Computed values

## reaction Ru(EtCp)(dmpd)* → Ru(dmpd)* + (EtCp)* on Ru(10-15) precovered with 1.2 dmpd per nm², 1.69 nm² cell, dmpd: 2,4-dimethylpentadienyl
rev-vdW-DF2 results
remark: the barrier may be far too high, as the path may not begin at the reactant's lowest pose
breaking Ru-C bond distance at the TS: 2.74 Å
TS imaginary mode frequency with a frozen slab (absolute value): 121 1/cm
total net Bader charge of the adsorbed species in the TS geometry: -0.79 e
zero-point energy correction to the forward activation energy: -0.03 eV

## the reaction Ru(chd)(CO)2* → Ru(CO)2* + chd* on Al/Ru-terminated RuAl(110), chd: 1,3-cyclohexadiene
rev-vdW-DF2 results
remark: DFT didn't follow the whole path
breaking Ru-C bond distance at the TS: 2.20 Å
TS imaginary mode frequency with a frozen slab (absolute value): 59 1/cm
total net Bader charge of the adsorbed species in the TS geometry: -1.22 e
zero-point energy correction to the forward activation energy: -0.10 eV

## reaction Ru(chd)(CO)* → Ru(chd)* + CO* on Ru/Si-terminated CsCl-type RuSi(110) precovered with 14.4 Si per nm², 0.97 nm² cell, chd: 1,3-cyclohexadiene
rev-vdW-DF2 results
remark: the saddle has no imaginary mode on a rigid slab
breaking Ru-C bond distance at the TS: 2.66 Å
total net Bader charge of the adsorbed species in the TS geometry: -1.19 e
zero-point energy correction to the forward activation energy: -0.04 eV